V10Ge6C in P-31m was studied in r2SCAN, where its average net Bader charge per V atom equals 0.93 e, its average net Bader charge per Ge atom equals -1.24 e and its average net Bader charge per C atom equals -1.79 e. Na2Sr2NpO6 in C2/m was studied in r²SCAN+U, where its opposite-spin valence band edge below the VBM equals 0.10 eV and its energy separation between the spin-up and spin-down conduction band minima equals 0.18 eV. Within r2SCAN, Ca2MgWO6 in C2/m is found to have a bulk modulus B0 of 149 GPa. Within r2SCAN, Ga2Al2Sn in P4/mbm is found to have a bandwidth of hyperbolic dispersion of 0.00 eV and an average interband ε₂ between 800 and 2500 nm of 112. Within r2SCAN, Y3Au4Al2 in Amm2 is found to have an unscreened Drude plasma energy of 3.90 eV, an unscreened plasma energy (minimum over polarisation directions) of 2.92 eV, a lowest plasmon frequency of 12.60 eV, a quasi-static Q_LSPR (−ε1/ε2) at 633 nm of 0.13, an absorptance averaged over the solar spectrum in the opaque limit of 41 % and a VLT (10 nm film) of 27 %. Lu2Fe2O7 in Fd-3m was studied in r²SCAN+U, where its magnetization M equals 0.73 μB per atom. Co8Ge2B3 in Pmmn was studied in r2SCAN, where its plasma frequency equals 1.91 eV, its rms Fermi velocity ⟨v_F²⟩^(1/2) equals 1.78 ×10⁵ m/s, its ρ·λ equals 25.5 ×10⁻¹⁶ Ω m², its ħω_p,min equals 1.10 eV, its maximum plasma frequency equals 2.70 eV and its resistivity × MFP along the best axis equals 13.0 ×10⁻¹⁶ Ω m². CdSiAsP in Cc was studied in r2SCAN, where its elastic tensor component C44 equals 52.6 GPa, its elastic tensor component C55 equals 52.6 GPa, its elastic tensor component C66 equals 31.1 GPa, its elastic tensor component C15 equals -1.2 GPa, its elastic tensor component C25 equals 1.2 GPa and its elastic tensor component C35 equals -1.2 GPa. CsLiScBr5 in C2/c was studied in r²SCAN+rVV10, where its E_f equals -1.91 eV atom⁻¹. Within r2SCAN, La3RuGe in Pm is found to have a magnetization M of 0.04 μB per atom. TlV2O4(IO3)3 in Ima2 was studied in r²SCAN with spin–orbit coupling, where its bandgap (r2SCAN, SOC included) equals 1.81 eV. Fe3O2F4 in C2/m was studied in r²SCAN+U, where its Fe–O nearest-neighbor distance equals 1.90 angstrom and its Fe–F nearest-neighbor distance equals 2.00 angstrom.